First-principles data

monoclinic ZrO₂, Ir-on-Zr substitution, charge +1, spin 1, about C1 symmetry, nucleus: Zr with 7 O at 2.02 to 2.37 Å, 3.43 Å from the atom with the most spin; DD-PBE0 on HSE06 geometries (remark: hardly checked against measurements for such a metal; the ground state is unsure; the isotropic part lacks core polarization); ⁹¹Zr anisotropic hyperfine coupling constant b (A∥ = a + 2b) -0.77 MHz